Simulation summary

Task: estimate the a calculation of effective masses (r2SCAN on HSE06's structure, without spin-orbit coupling) result for Mg6SbPN2 in #123.
Answer: avg. mh* 0.42 m0, electron DOS mass 0.65 m0, electron effective mass in the lightest direction 0.28 m0, electron effective mass in the heaviest direction 0.32 m0, energy separation to the next conduction band at the CBM 1.26 eV and density of states effective mass of holes mdh 0.98 m0

Task: estimate the DFT-r2SCAN result for CaMgZnN2 in P-3m1.
Answer: static εr 18.1

Q: What does DFT-r2SCAN give for BaAg6As2 in #123?
A: The volume per atom is 21.0 Å³ per atom.

Task: estimate the an independent-particle absorption spectrum (r2SCAN, shifted to HSE06's gap) result for Cs3PO4 in Imm2 (gap: HSE06, wavelength: 589, thickness: 500).
Answer: Vd 54.7

Q: What does DFT-HSE06 give for RbAlH4 in #216?
A: The computed min. direct gap is 6.36 eV.

Task: estimate the DFT-HSE06 result for TlGaSn2Te6 in P1.
Answer: computed min. direct gap 1.51 eV

Task: estimate the DFT-r2SCAN result for ScMgSn in I4/mmm.
Answer: r2SCAN resistivity of a square wire of width 8 nm at 300 K 40.8 micro-ohm cm

Q: What does DFT-r2SCAN give for CsGeICl2 in #8?
A: The ion-clamped dielectric constant (r²SCAN) is 5.52.

Task: estimate the r2SCAN+U result for LiLa2FeO6 in #148.
Answer: volume per atom 11.3 Å³ per atom

Task: estimate the DFT-HSE06 result for ThNCl in #166.
Answer: formation energy per atom -2.26 eV/atom

Task: estimate the DFT-r2SCAN result for CsRbSeO4 in #164.
Answer: volume per atom 22.3 Å³ per atom

Task: estimate the DFT-r2SCAN result for Ag2MoO3(TeO3) in #146.
Answer: volume per atom 14.2 Å³ per atom

Q: What does Boltzmann equation in PET-MAD, on a structure that the potential relaxed and DFT didn't give for RbP in P212121 (temperature: 300)?
A: The direction-averaged lattice thermal conductivity at 300 K from the phonon BTE with a machine-learning interatomic potential is 0.46 W/m·K, the largest principal value of the lattice thermal conductivity tensor at 300 K (machine learning interatomic potential, phonon BTE) is 0.76 W/m·K, the lowest directional lattice thermal conductivity at 300 K from the Boltzmann transport equation with a machine-learning interatomic potential is 0.30 W/m·K, the ratio of maximum to minimum directional lattice thermal conductivity at 300 K from the Boltzmann transport equation with a machine learning interatomic potential is 2.56, the average lattice thermal conductivity without isotope scattering at 300 K from the Boltzmann transport equation with a machine-learned interatomic potential is 0.46 W/m·K and the mean relative phonon linewidth at 300 K (BTE, machine-learning potential) is 5.3 %.

Task: estimate the r2SCAN+rVV10 result for CsNaPdP2 in Cmcm.
Answer: magnetic moment 0.00 μB per atom

Q: What does DFT-PBEsol give for ZrNbGe2Sb2 in #99?
A: The ρ(300 K) for 8 nm × 8 nm wire is 46.3 micro-ohm cm.

Task: estimate the optB86b-vdW result for RbPd2Se3 in #164.
Answer: formation energy per atom -0.59 eV/atom